DFT results

PBEsol run on HfSi2C3 [P3m1] (remark: doubtful) finished: electron effective mass = 0.74 m_0